Computed values

| compound | space group | system | theory | remark | result |
|---|---|---|---|---|---|
| PdAu2Al6 | Immm | (100) surface, 8.5 Å film | r2SCAN+SOC | - | work function 4.48 eV |
| ordered LiInS0.5Te1.5 | C2, monoclinic | Bi-on-Te substitution (Bi_Te) (site 1 of 2), 1/12 substitution | r2SCAN+D3(BJ)-ATM | doubtful: it includes the strain energy of another functional's geometry | substitutional energy 1.72 eV |
| ordered TiPtGe0.75Si0.25 | R3m, rhombohedral | neutral Ge vacancy defect (Vac_Ge) (site 3 of 3), 36-atom simulation cell | HSE06 | - | computed largest gap near EF 0.322 eV; computed HOMO-LUMO gap 0.031 eV; M_tot per cell 2 μ_B; largest local magnetic moment (spin contribution) 0.303 μ_B |
| MgNbCo2 | - | (110) slab, ~11 Å thick, outermost Mg replaced by Ag | LDA | - | density of states within about 0.2 eV of the Fermi energy 0.854 states/eV per atom |
| φ-AgIn2 | I4/mcm | Y substituting for Ag, 25% Y | r2SCAN+SOC | - | density of states within about 0.4 eV of the Fermi energy 0.399 states/eV per atom |
| Mg19Sn2In3 | P1, triclinic | dopants far apart | HSE06 | - | density of states within about 0.4 eV of the Fermi energy 0.359 states/eV per atom |
| ZrMnCu4 | F-43m, cubic | - | PET-OMat-S (machine-learned potential) | - | Hill shear modulus 51.06 GPa; Young's modulus (Voigt–Reuss–Hill average) 133.5 GPa; single-crystal elastic constant C11 174.0 GPa; single-crystal elastic constant C12 85.95 GPa; single-crystal elastic constant C44 56.38 GPa; ω_max(Γ) of the simulation cell 328.9 cm^-1 |
| NbSiSe | P4/nmm, tetragonal | - | PBEsol+DMFT | - | computed energy band gap 0.00 eV |